Simulation summary

(100)-oriented wurtzite-derived Mg2SbN3 surface, 5.1 Å film | HSE12 | electron affinity 2.76 eV
tetragonal InTe, Sb at the In position (4-fold site), 1 in 16 | DFT (r2SCAN) | mean distance from the doped site to its 4 nearest neighbours 2.972 Å
yttrium iron chromium silicide (YFeCrSi2) [I-4m2] | PET-OMat-S (machine-learned potential) (remark: without LO-TO splitting) | top optical phonon 407 cm⁻¹
Mn-Co-Ni compound MnCoNi2 [I4/mmm], (100)-oriented surface, 5.2 Å film | DFT (LDA) | net moment 1.46 μB per atom
Zr-Ir compound ZrIr [P21/m], neutral Ir-on-Zr antisite (14-fold site), 32-atom cell | DFT (r2SCAN) | density of states within about 0.4 eV of the Fermi level 0.512 states/eV per atom
Hf-Zr-Mo-Rh compound HfZrMoRh [P4mm], neutral Mo-site vacancy, 32-atom cell | DFT-PBEsol | density of states within about 0.4 eV of the Fermi level 0.863 states/eV per atom
Ta-Nb-Mo compound TaNb2Mo3 [Amm2], (010)-oriented surface, 9.6 Å film | hybrid DFT (HSE06) | density of states within about 0.2 eV of the Fermi level 0.744 states/eV per atom
skutterudite Fe4BaSb12, neutral Sb-on-Fe antisite, 34-atom cell | DFT (r2SCAN) | mean outward shift of the defect site's first shell of neighbours 0.322 Å | largest shift of a host atom 0.329 Å
hafnium niobium nitride (HfNb2N) [P4/nmm], (100)-oriented surface, 8.1 Å film | hybrid DFT (HSE06) | density of states within about 0.2 eV of the Fermi level 0.495 states/eV per atom
SiGe5O12 [Cm] | MACE-MPA-0 (machine-learned potential) (remark: doubtful: the cell and its end members may not have kept one structure) | energy of mixing from SiO2 and GeO2 in the Ibam structure 4.164 meV/atom
(001)-oriented ReSeTe surface [F-43m], 10.2 Å film | DFT (r2SCAN) | mean distance to the nearest neighbour 2.538 Å | distance between the film's outermost nuclei 8.227 Å | shortest distance between two atoms 2.381 Å
ErFe2B2 [I4/mmm] | DFT (r2SCAN) | density of states within about 0.2 eV of the Fermi level 1.156 states/eV per atom | spin polarisation near the Fermi level -66.54 % | largest spin moment on one atom 2.769 μB
Sn5Ge5Si6 [P3m1], In at the Ge position (site 5 of 5), 1 in 15 | DFT-PBEsol | substitution energy 0.23 eV
vacancy-ordered double perovskite SnRb2Br6 [Fm-3m] | MACE-MPA-0+D3(BJ) (machine-learned potential) | energy of formation -1.54 eV per atom
AuAgIn4 [P4/mmm], (101) surface, 11.3 Å film | DFT (LDA) | work function 4.25 eV
cesium zinc indium phosphide (CsZnInP2) [C2/m] | DFT (r2SCAN) | mean electron mass 0.39 electron masses